Calculated properties

Cs2AuAs [Cmcm] (+0.75% biaxial strain in the (001) plane) was studied in HSE06 hybrid DFT, where its computed smallest direct gap equals 1.603 eV. Within HISS, Ba<sub>3</sub>Mg<sub>3</sub>Sb<sub>2</sub>AsH<sub>3</sub> [R3] is found to have a computed smallest direct gap of 3.039 eV, a hole mass (harmonic mean over directions) of 0.626 m_e, a shear modulus (Hill average) of 26.63 GPa, a Young's modulus (Hill average) of 64.75 GPa, an elastic constant C11 of 93.79 GPa and an elastic constant C12 of 33.04 GPa. Mg<sub>3</sub>HgS<sub>2</sub>Te<sub>2</sub> [P3m1] was studied in r2SCAN meta-GGA, where its computed smallest direct gap equals 1.010 eV. Within DD-RSH-CAM+SOC, CaSb<sub>2</sub>O<sub>6</sub> [C2/m] is found to have a computed smallest direct gap of 5.407 eV. AgGaSTe [I2<sub>1</sub>2<sub>1</sub>2<sub>1</sub>] (using the AgInSTe cell parameters) was studied in HSE06 hybrid DFT, where its computed smallest direct gap equals 1.156 eV. Within HISS+SOC, Cs<sub>4</sub>ZnP<sub>2</sub> [R-3m] is found to have a computed smallest direct gap of 1.990 eV. Within GW (G0W0 from PBE), Mg<sub>3</sub>HgS<sub>4</sub> [P-43m] (4 GPa) is found to have a computed smallest direct gap of 3.438 eV. Cs2BiOF5 [I4mm] (on the lattice of Cs2VOF5) was studied in DD-RSH-CAM+SOC, where its computed smallest direct gap equals 6.927 eV. LuScAs<sub>2</sub>O<sub>8</sub> [I-4m2] was studied in r2SCAN+SOC, where its computed smallest direct gap equals 4.574 eV. Ag<sub>3</sub>SiF<sub>7</sub> [Cm] ((100) in-plane biaxial strain of +3%) was studied in DD-r2SCANH+SOC, where its computed smallest direct gap equals 5.441 eV. FrCs<sub>3</sub>Cl<sub>4</sub> [Cmmm] was studied in HSE06 hybrid DFT, where its computed smallest direct gap equals 5.922 eV, its shear modulus (Hill average) equals 6.15 GPa, its Young's modulus (Hill average) equals 15.90 GPa, its Poisson's ratio (Hill average) equals 0.292, its longitudinal speed of sound in a polycrystal equals 2.421 km/s and its transverse speed of sound in a polycrystal equals 1.312 km/s. Sr2CaO3 [P-3m1] was studied in evGW0@r2SCAN, where its computed smallest direct gap equals 5.814 eV. Experimentally, ZnSe0.5Te0.5 (alloy, F-43m) has a band gap of 2.12 eV. Zn<sub>2</sub>SeTe [R3m] was studied in r2SCAN meta-GGA, where its computed smallest direct gap equals 0.895 eV. M'-LuTaO<sub>4</sub> was studied in HSE06 hybrid DFT, where its computed smallest direct gap equals 6.025 eV. Cd<sub>4</sub>Zn<sub>3</sub>Te<sub>7</sub> [R3m] was studied in r2SCAN meta-GGA, where its computed smallest direct gap equals 1.189 eV. AlBP<sub>2</sub> [P-4m2] ((001) in-plane biaxial strain of -1%) was studied in DFT-LDA, where its computed smallest direct gap equals 0.678 eV.